crystal & space group & case & method & remark & result \\
\hline
NiAl (nickel monoaluminide) & Pm-3m, cubic & under (001)[100] shear, all other stress components relaxed & RPBE & the same calculation in r2SCAN missed its lab check; in r2SCAN an instability sets in before the peak & ideal shear strength τ$_{max}$ (first peak of true stress vs. strain) 17.2 GPa \\
NbN & P-6m2 & Ag on Nb's site & PBEsol on r²SCAN geometries & not checked against measurements & defect formation energy of dissolved Ag, chemical potentials fixed by bulk Ag and bulk Nb 4.92 eV \\
amorphous In-Ga-Zn oxide (In:Ga:Zn = 1:1:2) & - & O atom (bonded to 1 Ga and 2 Zn; 3.65 Å from the defect) at an O vacancy holding two H (charge +2; as one H on metal and a hydroxyl; the missing O was bonded to 1 Ga and 2 Zn; nearest metals Ga at 1.9 Å, Zn at 2.0 Å, Zn at 2.5 Å, Ga at 3.3 Å and Zn at 3.4 Å) & LAK on r²SCAN geometries & such values missed their lab check; a learned potential made the glass & ¹⁷O quadrupole coupling constant (C_Q) -3.13 MHz \\
α-cristobalite SiO2(101) with 4.9 single silanols per nm² & - & Cl atom (in ClGa; bonded to Ga; accepting an H bond from O) of the adsorbed product of the step O-GaCl2* + H → O-GaCl* + HCl (earlier: GaCl3 monomer binds at O-H and loses Cl as HCl), coverage 0.61 per nm² & r²SCAN+rVV10 & the product may have lower forms & r(Cl-Ga) 2.20 Å; H···A contact length of the accepted hydrogen bond (D = O) 2.19 Å; z − z(top heavy atom of the adsorbate-free surface) 1.9 Å \\
MgZn7Se8 & F-43m & As on Zn's site, an ordered alloy, on the 4b site with 4 Se neighbours at a mean 2.47 Å & r²SCAN with HSE06 band edges & a charge may not be stable & upper limit of the stable charge-state range 2 e \\
hydrogenated amorphous silicon (a-Si:H) containing 10% hydrogen (H$_{12}$Si$_{108}$ supercell) & - & reaction Si-H + HCl → Si-Cl + H2 of one molecule with one Si-H bond, at one 1.5 Å bond picked as typical, with the attacked Si bonded to H at 1.50, Si at 2.38, Si at 2.39 and Si at 2.41 Å, and the leaving H to 1 Si, in the product & r²SCAN+rVV10 & a learned potential made the glass & interatomic distance from the attacked Si center to the Cl of the reacting molecule 2.13 Å \\
decomposition of surface-bound Al(CH$_{3}$)$_{2}$Cl to surface-bound Al(CH$_{3}$)Cl and CH$_{3}$ on aluminum-terminated Ni$_{2}$Al$_{3}$(10-11) & - & - & r²SCAN+rVV10//rev-vdW-DF2 & the same calculation in rev-vdW-DF2 missed its lab check & intrinsic activation energy of the surface step, from the adsorbed reactant 0.25 eV; E$_{a}$,app (from the gas-phase reactant) -1.59 eV \\
gas-phase ligand exchange TaH3Cp2 + SiH3N(CH3)2 → TaH2(N(CH3)2)Cp2 + SiH4 & - & - & ωB97M-V//ωB97X-D3(BJ) & - & Eckart tunnelling factor κ at 100 °C for the highest TS 1; Eckart tunnelling factor κ at 200 °C for the highest TS 1; Eckart tunnelling factor κ at 300 °C for the highest TS 1; Eckart tunnelling factor κ at 400 °C for the highest TS 1 \\
aqueous cleavage of the Si-Sb bond of SiH2(OH)-SbH2 (a cluster model of antimony-doped silicon) by F⁻ with NH4⁺ & - & associative mechanism, 3 additional explicit waters, preformed etchant complex at 1 mol/L & r²SCAN-D4/SMD//B3LYP-D4 & this method missed its lab check; the change with temperature is unreliable; the vibrations don't confirm a saddle & log10(k$_{Eyring}$/s⁻¹) per bond at 80 °C with 1 mol/L pre-associated etchant 5.3 \\
a W vacancy near the interface of amorphous Al2O3 on monolayer WSe2 & - & 3.2 Å into the monolayer WSe2 from interface 2, at a site bonded to 6 Se & HSE06+D3(BJ) & one site in one model; the carrier is trapped on other atoms nearby; a broken-symmetry spin state & integrated spin density in charge state -3 1 μ_B; minimum selenium–selenium separation across the vacancy in the -3 charge state 3.19 Å; largest local magnetic moment by Hirshfeld analysis, on W, charge state -3 0.38 μ_B \\
gallium zinc oxide (amorphous, 1 Ga per 2 Zn) & - & O atom (bonded to 1 Ga and 3 Zn; 3.99 Å from the defect) at interstitial H (charge -1; as H on metal; nearest metals Zn at 1.7 Å, Ga at 1.7 Å, Zn at 2.7 Å, Zn at 3.0 Å and Zn at 3.1 Å) & r2SCAN & not checked against measurements; a learned potential made the glass; usually not the lowest form at this charge; without the cell's charged background, about 0.2 eV higher per unit of positive charge; with the core hole its sign may differ & initial-state O 1s core-level shift (CLS) from the mean O binding energy in the defect-free film 0.24 eV; initial-state O 1s core-level binding energy shift relative to the same atom in the defect-free structure 0.18 eV \\
a-In–Ga–Zn–O with cation ratio In:Ga:Zn = 2:3:1 & - & O atom (bonded to 2 In and 1 Ga; 3.96 Å from the defect) at an O vacancy holding one H (charge +1; as H on metal; the missing O was bonded to 2 In and 2 Ga; nearest metals Ga at 1.9 Å, Ga at 2.4 Å, In at 2.4 Å, In at 2.8 Å and In at 3.4 Å) & LAK on r²SCAN geometries & such values missed their lab check; a learned potential made the glass & ¹⁷O quadrupole coupling constant (C_Q) 3.63 MHz \\
gas-phase oxidative addition of CH$_{3}$CH$_{2}$I to the acetylacetonate complex Rh(C$_{2}$H$_{4}$)$_{2}$(acac), yielding the iodine-bearing product Rh(C$_{2}$H$_{4}$)$_{2}$(C$_{2}$H$_{5}$)(acac)I & - & acac: acetylacetonate & transition-state theory with Eckart tunneling on ωB97M-V//ωB97X-D3(BJ) & this method missed its lab check on rates; may be far slower at low pressure; backside and radical paths weren't searched & log10(k$_{∞}$/cm³ molecule⁻¹ s⁻¹) at 100 °C -35.9; log10(k$_{∞}$/cm³ molecule⁻¹ s⁻¹) at 200 °C -31.5; log10(k$_{∞}$/cm³ molecule⁻¹ s⁻¹) at 300 °C -28.6; log10(k$_{∞}$/cm³ molecule⁻¹ s⁻¹) at 400 °C -26.6 \\
gallium zinc oxide (amorphous, 1 Ga per 5 Zn) & - & O atom (bonded to 1 Ga and 3 Zn; 2.92 Å from the defect) at an O vacancy (charge 0; the missing O was bonded to 1 Ga and 3 Zn; nearest metals Zn at 1.4 Å, Zn at 1.8 Å, Zn at 1.9 Å, Ga at 3.0 Å and Zn at 3.4 Å) & LAK on r²SCAN geometries & such values missed their lab check; a learned potential made the glass; includes a lasting rearrangement of the glass & ¹⁷O quadrupole coupling constant (C_Q) -4.15 MHz \\
C-site vacancy close to the SiO$_{2}$/4H-SiC interface, model 3 with SiO$_{2}$ on both polar faces & - & z = 3.2 Å on the 4H-SiC side of interface 2 (C-face (000-1) 4H-SiC against SiO$_{2}$), bonded to 4 Si atoms & r2SCAN & one site in one model; includes a wider rearrangement of the stack; involves a charge that breaks a bond of the interface's own; the same calculation in HSE06 missed its lab check & trap energy E$_{T}$ − E$_{V}$ for the +2/0 transition, with E$_{V}$ of 4H-SiC 0.89 eV \\
hafnon (hafnium orthosilicate) & - & complex of a B dopant on a Si site and an Y dopant on a Hf site, charge -1, spin 1/2, about Cs symmetry, nucleus: O with 1 B at 1.48 Å, 1 Hf at 2.20 Å and 1 Y at 2.44 Å, with the most spin & DD-PBE0 on HSE06 geometries & the sign means little, as η is near 1 & ¹⁷O quadrupole coupling constant 9.01 MHz \\
reaction SiH$_{2}$Cl$_{2}$* → SiHCl$_{2}$* + H* on Si-terminated PtSi(011) (axes b < a < c) precovered with 6.3 Cl per nm² & - & periodic surface cell of 1.58 square nanometres & r²SCAN+rVV10//rev-vdW-DF2 & the same calculation in rev-vdW-DF2 missed its lab check on clean surfaces' barriers; the surface itself rearranges; it binds differently on the clean surface & difference in gas-referenced transition-state energy between the covered and clean surfaces (covered − clean) 0.76 eV \\
polar orthorhombic (Pca21) Hf0.5Zr0.5O2 with Ti on 12.5% of the cation sites & - & (001) film at -2% biaxial strain, one quasi-random Hf14Zr14Ti4O64 cell & r²SCAN+rVV10 & - & density 8.092 g cm⁻³; effective polar phonon frequency ω$_{eff}$ 314 1/cm \\
single Rh-for-Ta substitution 0.6 Å deep in the N-terminated ε-TaN(10-11) slab & - & - & rev-vdW-DF2 & this method missed its lab check on pure metals; reference state: metastable, as a structure with a displaced host atom lies lower & energy change on moving the impurity to this site from an equivalent site 3.7 Å below the surface -2.76 eV \\
ZrO$_{2}$:Ce (Pca2₁, Ce on 12.5% of cation sites) & - & Zr$_{28}$Ce$_{4}$O$_{64}$ SQS supercell, one configuration, matched to the polar phase's (111) plane at 0% biaxial strain, own lowest-energy orientation & r²SCAN+rVV10 & - & cell volume per cation 34.91 Å^3; mean in-plane stress (tensile positive) 0.3 GPa \\
cubic rocksalt (B1) AlN with beryllium and tin substituting 12.5% and 12.5% of the cations, respectively & - & no applied stress, one SQS realization with cell contents Al$_{36}$Be$_{6}$Sn$_{6}$N$_{48}$ & LDA & not checked against measurements & lattice constant a 4.089 Å \\
uncovered (110) face of molybdenum & - & band of the antisymmetric Mo-O stretch of O bonded to C and three Mo (mixed with the skeletal bend at Mo bonded to 10 Mo and O; one mode per cell) at the reacting site before the step OMe* + H* → MeOH (earlier: MeOH dissociates at a bond to H), slab model with a cell area of 1.1 nm² & rev-vdW-DF2 & such values missed their lab check in r2SCAN+rVV10 & band position (harmonic approximation) 331 1/cm \\
gaseous SiClI2CH3 & - & - & ωB97X-D3(BJ) & - & dipole moment μ 1.77 D \\
GaAs & F-43m & interstitial H at the perfect screw dislocation, Burgers vector 1/2⟨110⟩, line along ⟨110⟩, core structure: glide set, reconstructed with a double period, one defect per 16.0 Å of line & r2SCAN & not checked against measurements & charge transition level ε(+1/-1) at the dislocation core, relative to the bulk VBM 0.60 eV; (+1/-1) transition level above the bulk valence band maximum for the defect in bulk material 0.70 eV \\
short-circuited Ag/PbZr$_{0.5}$Ti$_{0.5}$O$_{3}$/Ag heterostructure (tetragonal P4mm film, all layers (001)-oriented) & - & 16 cation planes thick, ending in (Zr,Ti)O2 below and PbO above, ordered alloy, fcc Ag strained to fit the film, single domain, polarized away from the top interface & PBEsol on r²SCAN+rVV10 geometries & the same calculation in HSE06 missed its lab check; an interface reacted; a band edge may be pinned at the Fermi level & electron barrier Φ$_{e}$ at the interface with negative bound polarization charge 1.39 eV; electron SBH at the interface on the head side of the polarization vector 0.17 eV; depth of the valence-band maximum below the electrode Fermi level (P away from the interface) 1.02 eV; hole barrier Φ$_{h}$ at the interface with positive bound polarization charge 2.24 eV \\
a-In–Ga–Zn–O with cation ratio In:Ga:Zn = 1:4:1 & - & Ga atom (bonded to 4 O at 1.82 to 1.86 Å) (the lower in coupling of 2 such), quenched, defect-free, sample ID 7 & LAK on r²SCAN geometries & such values missed their lab check; a learned potential made the glass & NQCC C_Q for Ga-71 4.4 MHz \\
substrate-free ZrO$_{2}$ film 6 cation layers thick, cut parallel to the (-111) plane of the monoclinic P21/c crystal & - & clean film with 1 Ca on the Zr sublattice and 1 O vacancy per cell (A = 44 Å²), Ca in the center layers & r²SCAN+rVV10 & not checked against measurements; the k-mesh can miss a band edge & ionization energy (IE) on the side with the higher vacuum energy 6.86 eV; ionization energy of the surface with the lower vacuum level 6.77 eV; electron affinity (EA) at the higher-vacuum-level face 3.35 eV; EA (lower-vacuum-level face) 3.26 eV; theoretical band-gap energy (counting any surface states) 3.51 eV \\
a-Si$_{3}$N$_{4}$ with coverages of 4.3 nm⁻² for F and 4.3 nm⁻² for NH & - & etch step (*N)2(*NH)SiF + HF(g) → (*N)(*NH)SiF2 + *NH (HF breaking the Si-N back bond (to *N)), at the silicon atom that originally has one 1.59 Å Si-F bond and 1.69, 1.80 and 1.84 Å Si-N bonds, losing the 1.80 Å bond, 1.16 nm² per cell & HSE06-D3(BJ)//r²SCAN+rVV10 & a ligand bridges two atoms, which the equation doesn't show; its edge-sharing tetrahedra may be unusually reactive; one patch of a glass that a learned potential made; one site of one small amorphous model; the surface is metastable, as it has a lower form & theoretical energy gap E$_{g}$ of the thin slab with its surface states after reaction, before product desorption 5.12 eV \\
indium gallium oxide (amorphous, 1 In per 5 Ga) & - & H atom (neighbours Ga at 1.69 Å (which has 4 O), Ga at 1.88 Å (4 O); nearest O at 2.39 and 2.42 Å) at an O vacancy holding one H (charge +1; as H on metal; the missing O was bonded to 4 Ga; nearest metals Ga at 1.9 Å, Ga at 2.1 Å, Ga at 2.5 Å, Ga at 2.7 Å and Ga at 3.0 Å) & r2SCAN & such values missed their lab check, which had only other elements; a learned potential made the glass; the structure isn't a minimum in HSE06; includes a lasting rearrangement of the glass & ²H quadrupole coupling constant C_Q 0.041 MHz; electric-field-gradient (EFG) asymmetry η 0.87 \\
C-type scandium(III) oxide & - & N at an interstitial site & DD-RSH-CAM & a lower state may be missing; a further charge may be stable; this method missed its lab check & upper limit of the stable charge-state range 3 e \\
CH$_{3}$N(CH)CHC(CH$_{2}$)O* → CH$_{3}$NCHC(CH$_{2}$)O* + CH* on the Ni/Si-terminated NiSi(010) surface (b < a < c) & - & - & harmonic transition-state theory on optB88-vdW//rev-vdW-DF2 & the same calculation in rev-vdW-DF2 missed its lab check on barriers & decadic logarithm of the forward rate coefficient in s⁻¹ at 200 °C 1.2; decadic logarithm of the forward rate coefficient in s⁻¹ at 300 °C 3.2; decadic logarithm of the forward rate coefficient in s⁻¹ at 400 °C 4.6; log10 of the backward rate constant in site⁻¹ s⁻¹ at 300 °C and unit coverages -3.6 \\
4H-SiC(0001):H (1 H per top Si) & - & etch step (*C)3Si• + FNO(g) → (*C)3SiF + NO(g) (the dangling bond taking F from FNO), lateral cell size: 0.98 nm² & RPBE//r²SCAN+rVV10 & not checked against measurements; on the hexagonally stacked one of this polytype's two terraces & relative energy of the separated products (separated reactants = 0) -3.17 eV; desorption energy E$_{des}$ of the volatile product 0.00 eV \\